First-principles data

TiMo₂NbTe₃Se₅ in Pm by PET-OMat-S (machine-learned potential) (remark: doubtful: it includes the strain energy of another functional's geometry) -> energy of mixing from TiMo2NbSe8 and TiMo2NbTe8 in the Pmm2 structure -2.163 meV/atom
TiMo₂NbTe₄Se₄ in Pm by mBEEF (remark: doubtful: it includes the strain energy of another functional's geometry) -> energy of mixing from TiMo2NbSe8 and TiMo2NbTe8 in the Pmm2 structure 3.249 meV/atom